Computed values

HgMg<sub>5</sub>O<sub>6</sub> in P4/mmm
functional: MACE-MPA-0 (machine-learned potential)
average volume per atom: 10.9 Å3/atom

MgB<sub>2</sub>O<sub>4</sub> in Cccm
functional: SevenNet-l3i5 (machine-learned potential)
average volume per atom: 8.4 Å3/atom

Pt<sub>2</sub>Br<sub>5</sub>ClI<sub>2</sub> in Cm
functional: rVV10
average volume per atom: 28.2 Å3/atom

Al<sub>3</sub>Ga<sub>2</sub>CuMg<sub>3</sub> in P-62m
functional: DFT-r2SCAN
average volume per atom: 17.3 Å3/atom

ZnIrBa<sub>2</sub>N in P4/mmm, -1% uniaxial strain parallel to [110]
functional: r2SCAN+SOC
average volume per atom: 25.3 Å3/atom

ZnMg<sub>2</sub>BeSeTe<sub>3</sub> in Amm2
functional: DFT-HSE06
average volume per atom: 27.8 Å3/atom

WMoSc<sub>2</sub>Mg<sub>2</sub>O<sub>8</sub> in C2/m, at 10 GPa
functional: DFT-PBEsol
remark: not the ground state
average volume per atom: 10.8 Å3/atom

Sc7In in Fm-3m
functional: rSCAN
average volume per atom: 24.1 Å3/atom